## Zn16Al15Ge2As15S16 (space group R3m)
r2SCANh results
E<sub>form</sub>: -0.78 eV per atom

## Rb<sub>2</sub>MgCl<sub>4</sub> (space group No. 139)
r2SCAN+rVV10 results
density: 2.84 g/cc
energy relative to competing phases: -3 meV/atom
cohesive energy (E<sub>coh</sub>): 3.56 eV per atom

## Mg2Hf2C (space group P-3m1)
r2SCAN results
density: 7.25 g/cc
energy relative to competing phases: 13 meV/atom
cohesive energy (E<sub>coh</sub>): 5.21 eV per atom
DOS at the Fermi level: 0.42 per eV per atom

## ErCuGe (space group P63mc)
r2SCAN results
average volume per atom: 18.2 Å³/atom

## Hf<sub>4</sub>Zr<sub>2</sub>TiN<sub>8</sub> (space group No. 139)
r2SCAN results
compression modulus: 256 GPa

## Sr<sub>3</sub>Ga<sub>2</sub>Ge<sub>4</sub>O<sub>14</sub> (space group No. 150)
r2SCAN results
E<sub>form</sub>: -2.33 eV per atom

## Sc2Se3 (space group Fddd)
r2SCANh results
computed minimum direct band gap: 1.54 eV
bandgap calculated with spin–orbit coupling (SOC): 1.37 eV
density: 4.48 g/cc
measured: band gap = 2.13 eV, density = 4.55 g/cm³ (Sc2S3 type, orthorhombic, 298 K)

## Sc<sub>2</sub>Ga<sub>4</sub>O<sub>9</sub> (space group No. 12)
r2SCAN results
density: 5.00 g/cc
energy relative to competing phases: 12 meV/atom
cohesive energy (E<sub>coh</sub>): 5.66 eV per atom